Computed values

Si5C3SnGe [Cm] / PBEsol (remark: doubtful: the cell and its end members may not have kept one structure) / mixing energy relative to Si5C3Ge2 and Si5C3Sn2 in the Imm2 structure: 8.387 meV per atom